First-principles data

PET-MAD, harmonic, on a structure that the potential relaxed and DFT didn't run on orthorhombic LaTiAg6 (Pmm2) finished: frequency of the softest zone-centre optic mode with a machine-learning interatomic potential (negative when imaginary) = -15 cm⁻¹, highest Γ-point phonon frequency without LO-TO splitting (machine-learning potential) = 287 cm⁻¹, lowest phonon frequency at cell-doubling wavevectors from a machine-learning potential (negative if imaginary) = -16 cm⁻¹, imaginary soft-mode frequency from an ML potential (most negative value, 0 if none) = -16 cm⁻¹, maximum phonon frequency (machine-learning potential) = 287 cm⁻¹
PET-MAD, harmonic, on a structure that the potential relaxed and DFT didn't run on orthorhombic Cu3Ga2P4 (Amm2) finished: frequency of the softest zone-centre optic mode with a machine-learning interatomic potential (negative when imaginary) = 13 cm⁻¹, highest Γ-point phonon frequency without LO-TO splitting (machine-learning potential) = 394 cm⁻¹, lowest phonon frequency at cell-doubling wavevectors from a machine-learning potential (negative if imaginary) = 6 cm⁻¹, imaginary soft-mode frequency from an ML potential (most negative value, 0 if none) = 0 cm⁻¹, maximum phonon frequency (machine-learning potential) = 394 cm⁻¹, average phonon frequency from a machine-learning interatomic potential = 213 cm⁻¹